ordered Cd0.2Zn0.8Se0.6Te0.4 (C2) by Stillinger-Weber (force field) -> mean atomic volume 26.0 Å^3/atom
Ca3Ag4Al7 (P-1), neutral Ca vacancy (17-fold site), 28-atom cell by DFT (r2SCAN) -> DOS near E_F (about ±0.4 eV) 0.347 states/eV per atom